Calculated properties

Crystal	Symmetry	Method	Result
Mg2ZnS3	Cmc21	hybrid DFT (HSE06)	calculated least direct gap 4.25 eV
tetragonal CuMg2AlSe4	I-42m, tetragonal	r2SCAN+rVV10	shear modulus 22 GPa; Young's modulus 58 GPa